First-principles data

At the r2SCAN+rVV10 level, acetylacetone (enol) adsorbed on bare amorphous Al2O3 (molecular adsorption, coverage 0.90 nm⁻²) (remark: not checked against measurements; one small patch, and a learned potential made the glass; at best metastable, as a reacted form is lower in r2SCAN+rVV10) shows an adsorption energy E_ads (negative = exothermic) of -2.19 eV.
According to PBEsol on r2SCAN geometries, cadmium diffusion via vacancies in TiC (space group No. 225) (replacing titanium, with a titanium-site vacancy as its partner) (remark: not checked against measurements; a lower path may be missing; activation energies built on it missed their lab check) has an activation energy for migration in three dimensions of 4.96 eV and a highest saddle-point energy for solute jumps, relative to the most stable solute–vacancy pair of 4.96 eV.
At the RPBE at r2SCAN's lattice level, B on Si's site next to P on Si's site in 3C-SiC (space group F-43m) (3C polytype, charge 0, Cs symmetry, local vibrational mode: the highest of 4, mostly of atoms other than the defect's P and B, in a phonon gap) (remark: its lab check passed, but had no case like this) shows a harmonic frequency of 718 cm⁻¹.
According to ωB97X-D3(BJ), the vapor-phase conversion of Ti(CH₃)Cl₃ and AlI₃ into Ti(CH₃)Cl₂I and AlClI₂ by exchange of ligands has an entropy of reaction at 298 K and 1 bar of 19.1 J/(mol K) and a zero-point energy correction to the reaction enthalpy of -0.1 kJ/mol.
At the transition-state theory on r2SCAN+rVV10 level, an isolated W adatom on Cu(100) with 25% Pt in the top layer (remark: not checked against measurements; a lower route may have been missed; a lower site may have been missed; the adatom is metastable, as it's lower once it enters or rearranges the surface; functionals disagree on its spin; the added element's arrangement is assumed; the prefactor is assumed, and may be tenfold off) shows a rate constant k_hop(25 °C) per path, easiest direction of 0.79 s⁻¹, a rate constant k_hop(100 °C) per path, easiest direction of 390 s⁻¹, a rate constant k_hop(250 °C) per path, easiest direction of 490000 s⁻¹ and a rate constant k_hop(400 °C) per path, easiest direction of 2.7e+07 s⁻¹.
According to ωB97M-V//ωB97X-D3(BJ), HfI₄ + SiH₂Cl₂ → Hf(SiHCl₂)I₃ + HI (silylation, gas phase) (remark: not checked against measurements; an atom bridges the metal and another atom in the product) has an enthalpy of reaction at 298 K of 174.0 kJ/mol, a molar Gibbs energy change on reaction at 100 °C and a pressure of 1 bar of 171.8 kJ/mol, a molar Gibbs energy change on reaction at 200 °C and a pressure of 1 bar of 171.5 kJ/mol, a molar Gibbs energy change on reaction at 300 °C and a pressure of 1 bar of 171.1 kJ/mol and a molar Gibbs energy change on reaction at 400 °C and a pressure of 1 bar of 170.6 kJ/mol.
According to PBEsol ΔSCF on r2SCAN+rVV10 geometries, a C atom (in C2H6N; bonded to 3 H and N; one of 2 alike) of the adsorbed product of the step Ti(NMe2)4 → Ti(NMe2)3* + NMe2* on bare InP(110) (coverage 0.68 per nm²) (remark: its lab check passed, but had no case like this; the product may have lower forms) has a binding energy E_b of the carbon 1s level with respect to the vacuum level of the surface without adsorbates (calibrated to one measured line) of 289.69 eV.
At the r2SCAN level, an O atom (bonded to 1 In and 2 Ga; 3.51 Å from the defect) at an O vacancy (charge +2; the missing O was bonded to 4 In; nearest metals In at 2.2 Å, In at 2.4 Å, In at 2.6 Å, Ga at 2.7 Å and In at 2.8 Å) in amorphous In-Ga-Zn-O (In:Ga:Zn = 2:3:1) (remark: not checked against measurements; a learned potential made the glass; without the cell's charged background, about 0.2 eV higher per unit of positive charge; with the core hole its sign may differ) shows an initial-state O 1s core-level binding energy shift relative to the O average in the defect-free film of -0.21 eV and an initial-state contribution to the O 1s binding energy shift, referenced to the same atom with no defect present of 0.05 eV.
According to r2SCAN+rVV10, the band of the umbrella of CH3 bonded to Si (3 modes per cell) at the reacting site before the step O-SiMe3* + ZrCl4 → O-ZrCl3* + SiMe3Cl (earlier: SiMe3(NMe2) binds at O-H and loses NMe2 as HNMe2) on α-cristobalite SiO2(101) with 4.9 single silanols per nm² (1.6 nm² cell) (remark: not checked against measurements) has an infrared intensity I_⊥ (per cell, field perpendicular to the surface plane) of 19 km/mol.
At the PBEsol ΔSCF on r2SCAN+rVV10 geometries level, a surface Zn atom (bonded to 4 O; 1.3 Å below the adsorbate-free surface's top heavy atom; one of 2 alike) beside intact adsorbed Cl2 on (0001)-oriented wurtzite-phase ZnO, surface-hydroxylated to 5.6 bridging OH groups/nm² (adsorbed at a surface density of 0.92 × 10¹⁴ per cm²) (remark: its lab check passed, but had no case like this; the slab has an unscreened polarization field; partly dissociated, with a bond stretched by over 18%; the slab's own field lowers the top's lines by roughly 0.2 eV against the substrate's; its calibration, in a metal, may not carry over; at best metastable, as a reacted form is lower; a bond of the surface opens) shows a binding energy E_b of the zinc 2p3/2 level with respect to the vacuum level of the surface without adsorbates (calibrated to one measured line) of 1024.58 eV.
At the r2SCAN + T-matrix and Boltzmann transport level, Co on C's site in C (space group Fd-3m) (charge -2, 3 unpaired electrons, no free-carrier scattering) (remark: this method missed its lab check on dopants that give free carriers; leaves out scattering by the defect's spin or reorientation) shows a defect concentration for a 10% reduction in lattice thermal conductivity at 300 K of 1.4e+18 cm⁻³ and a defect concentration for a 50% reduction in lattice thermal conductivity at 300 K of 2.1e+19 cm⁻³.
At the rev-vdW-DF2//r2SCAN+rVV10 level, the reaction 1/2 O2(g) → O(surface) on Ge(111):H (1 ML H on the top Ge atoms) after adsorption of 21.7 O per nm² (lateral cell area of 1.25 nm²) (remark: r2SCAN+rVV10 missed its lab check on metals; a rebuilt layer, which a real surface needn't reach) shows a mean energy change of the reaction on going from zero to this coverage of -2.51 eV and an average reaction energy from 14.4 per nm² to this coverage of -2.63 eV.